* Ba2Co5Ge4 (C2/m, monoclinic): PET-OMat-S (machine-learned potential) formation energy -0.3 eV/atom
* Ta3AsP2 (P-6m2, hexagonal): mBEEF (remark: doubtful: it includes the strain energy of another functional's geometry) formation energy -0.8 eV/atom
* MgY2Ni (P4/mmm, tetragonal): r2SCAN+rVV10 formation energy -0.2 eV/atom
* RbHgF2Br (P21/m, monoclinic): PET-MAD-S 1.6 (machine-learned potential) formation energy -1.9 eV/atom
* InNbO4 (indium orthoniobate) (C2/c, monoclinic): vdW-DF2 (remark: doubtful: it includes the strain energy of another functional's geometry) formation energy -2.4 eV/atom
* Sr3In2As4 (C2/m, monoclinic): HSE06 hybrid DFT formation energy -0.9 eV/atom
* Sr3Cu2AgZn3 (P-62c): HSE06 hybrid DFT (remark: doubtful: it includes the strain energy of another functional's geometry) formation energy -0.1 eV/atom
* PbAl2TiO6 (C2/c, monoclinic): HSE06 hybrid DFT formation energy -2.7 eV/atom